First-principles data

AlNi2Pd (P4/mmm, #123) was studied in LDA, where its density of states within about 0.2 eV of the Fermi level equals 1.097 states/eV per atom, its mean Fermi velocity equals 2.396 10⁵ m/s, its spin polarisation near the Fermi level equals -12.41 % and its largest spin moment on one atom equals 0.135 μB. NiTa5 (P4/mmm, #123) was studied in LDA, where its density of states within about 0.2 eV of the Fermi level equals 1.190 states/eV per atom. GeSi7 (R-3m, #166) was studied in MS2, where its density of states within about 0.2 eV of the Fermi level equals 0.431 states/eV per atom. Within MS1, Fe5Pt3 (I-4m2, #119) (P = 1.5 GPa) is found to have a density of states within about 0.2 eV of the Fermi level of 0.631 states/eV per atom, a spin polarisation near the Fermi level of -61.89 % and a largest spin moment on one atom of 3.116 μB. AuC2Hf4Zn (P-6m2, #187) was studied in r2SCAN, where its density of states within about 0.2 eV of the Fermi level equals 0.509 states/eV per atom. Within r2SCAN, Y2Pd5PtSi (Cm) is found to have a density of states within about 0.2 eV of the Fermi level of 0.311 states/eV per atom. Within TM, TiCoGe (P63mc) is found to have a density of states within about 0.2 eV of the Fermi level of 1.030 states/eV per atom and an energy relative to the P-62m structure of 57.20 meV/atom. Br6K2Ta (Fm-3m, #225) (-1.2% uniaxial deformation along [110]) was studied in MS0, where its density of states within about 0.2 eV of the Fermi level equals 0.982 states/eV per atom.